First-principles data

tetragonal CsRbMgF4 (cesium rubidium magnesium fluoride) (I4mm, no. 107) was studied in r²SCAN, where its electrons per atom (filled shells, Cs 5p) equals 5.9, its band centre from the valence band top (filled shells, Cs 5p) equals -4.68 eV, its electrons per atom (filled shells, Rb 4p) equals 6.0, its band centre from the valence band top (filled shells, Rb 4p) equals -7.35 eV, its electrons per atom (filled shells, F 2p) equals 5.8 and its band centre from the valence band top (filled shells, F 2p) equals -1.01 eV.
Within HSE06, orthorhombic Ag1 Cu2 P1 S4 (Pmn21, no. 31) is found to have a computed least direct gap of 2.60 eV and a computed band gap with spin-orbit coupling of 2.43 eV.
Within r²SCAN+rVV10, orthorhombic intermetallic K2LiAlBi2 (Ibam, no. 72) is found to have an elastic constant (C44) of 9.5 GPa, an elastic constant (C55) of 19.2 GPa and an elastic constant (C66) of 10.8 GPa.
Within r²SCAN, orthorhombic Ca2Pd2Pt6P (calcium palladium platinum phosphide) (Amm2, no. 38) is found to have an absorption of a small sphere in water (400 to 700 nm) of 16 μm²/μm³ and an absorption of a small sphere in water (700 to 1350 nm) of 4.4 μm²/μm³.
Within r²SCAN, orthorhombic Rh3 Sb1 Te1 (Pmc21, no. 26) is found to have an electrons per atom (filled shells, Rh 4d) of 8.4, a band centre from the Fermi level (filled shells, Rh 4d) of -2.64 eV, an electrons per atom (filled shells, Sb 5s) of 1.5, a band centre from the Fermi level (filled shells, Sb 5s) of -10.55 eV, an electrons per atom (filled shells, Sb 5p) of 3.1 and a band centre from the Fermi level (filled shells, Sb 5p) of -4.49 eV.
tetragonal CaMgZn2O4 (calcium magnesium zinc oxide) (I-42m, no. 121) was studied in r²SCAN+SOC, where its valence spin splitting equals 0.00 meV and its conduction spin splitting equals 0.00 meV.
tetragonal Ta4AlP (tantalum aluminum phosphide) (P4/mcc, no. 124) was studied in r²SCAN, where its resistivity times mean free path along worst axis equals 29.1 ×10⁻¹⁶ Ω m².
Within r²SCAN, tetragonal V3As2 (vanadium arsenide) (P4/m, no. 83) is found to have a unscreened plasma energy of free electrons of 1.63 eV, a least unscreened plasma energy over polarisations of 1.45 eV, a lowest plasmon of 21.42 eV, a sunlight absorbed by an opaque piece of 49 %, a daylight through a 10 nm film of 25 % and a width of hyperbolic range of 0.00 eV.
Within r²SCAN, tetragonal BaRu2Ga2C (barium ruthenium gallium carbide) (P4/mmm, no. 123) is found to have a mean Bader charge (Ba) of 1.18 e, a mean Bader charge (Ru) of -0.11 e, a mean Bader charge (Ga) of -0.02 e and a mean Bader charge (C) of -0.93 e.
Within r²SCAN, monoclinic intermetallic Ca2Ag2In3 (C2/m, no. 12) is found to have a states at the Fermi level of 0.41 per eV per atom.
C10H22Cl4Cu2N2 (P21/c) was studied in r²SCAN+rVV10, where its volume equals 9.5 Å³/atom.
Within r²SCAN, monoclinic LaRhTiO6 (lanthanum rhodium titanium oxide) (C2, no. 5) is found to have a magnetisation of 0.20 T.
monoclinic Cr2 La1 Mo2 O12 Sr3 (Pm, no. 6) was studied in r²SCAN+U, where its field gradient Vzz (La) equals -6.95 ×10²¹ V/m², its field gradient's asymmetry (La) equals 0.18, its quadrupole coupling size (La) equals 34.6 MHz and its highest NQR line (La) equals 7.39 MHz.
Within r²SCAN, orthorhombic Bi3 O7 Sb1 (C2221, no. 20) is found to have a nearest neighbours (Sb–O) of 1.96 Å and a nearest neighbours (Bi–O) of 2.26 Å.
Within r²SCAN+U+rVV10, hexagonal TlVCl3 (thallium vanadium chloride) (P63/mmc, no. 194) is found to have a band centre from the valence band top (filled shells, Cl 3p) of -3.68 eV.
Within HSE06, cubic Li1 O12 Ra4 Sb3 (Im-3m, no. 229) is found to have a computed band gap of 3.25 eV.
monoclinic I1 K1 O6 Sr2 (P21/c, no. 14) was studied in r²SCAN, where its mean Bader basin volume (K) equals 17.4 Å³, its mean Bader basin volume (Sr) equals 17.5 Å³, its mean Bader basin volume (I) equals 8.4 Å³ and its mean Bader basin volume (O) equals 15.4 Å³.
tetragonal Ca2 Ge1 Rh5 Si2 (P4/mbm, no. 127) was studied in r²SCAN, where its plasma frequency equals 2.87 eV, its rms Fermi velocity equals 4.61 ×10⁵ m/s, its resistivity times mean free path equals 28.8 ×10⁻¹⁶ Ω m², its lowest plasma frequency equals 1.95 eV, its highest plasma frequency equals 4.14 eV and its resistivity times mean free path along best axis equals 14.7 ×10⁻¹⁶ Ω m².
Cs4AgAuF (P21/m) was studied in r²SCAN, where its states at the Fermi level equals 0.68 per eV per atom.
Within r²SCAN, tetragonal intermetallic Sr2IrPt3Al4 (P-4m2, no. 115) is found to have a formation energy of -1.01 eV/atom.
Within r²SCAN, orthorhombic ScCo2B6 (scandium cobalt boride) (Immm, no. 71) is found to have an electrons per atom (filled shells, Sc 3d) of 1.8, a band centre from the Fermi level (filled shells, Sc 3d) of -3.70 eV, an electrons per atom (filled shells, Co 3d) of 7.8, a band centre from the Fermi level (filled shells, Co 3d) of -2.86 eV, an electrons per atom (filled shells, B 2p) of 2.6 and a band centre from the Fermi level (filled shells, B 2p) of -5.70 eV.
monoclinic intermetallic Sc2ZrAg6 (C2/m, no. 12) was studied in r²SCAN, where its field gradient Vzz (Sc) equals 0.72 ×10²¹ V/m², its field gradient's asymmetry (Sc) equals 0.22, its quadrupole coupling size (Sc) equals 3.85 MHz, its highest NQR line (Sc) equals 0.821 MHz, its field gradient Vzz (Zr) equals 1.97 ×10²¹ V/m² and its field gradient's asymmetry (Zr) equals 0.94.
tetragonal La2Pd5Ge2 (lanthanum palladium germanide) (P4/mmm, no. 123) was studied in r²SCAN, where its reflectance (450 nm) equals 43 %, its reflectance (550 nm) equals 54 %, its reflectance (633 nm) equals 56 % and its reflectance (650 nm) equals 57 %.
Within r²SCAN, cubic intermetallic ZrCu2Zn (Fm-3m, no. 225) is found to have a colour CIELAB (L*) of 69, a colour CIELAB (a*) of 11, a colour CIELAB (b*) of -1 and a colour CIELAB (C*) of 11.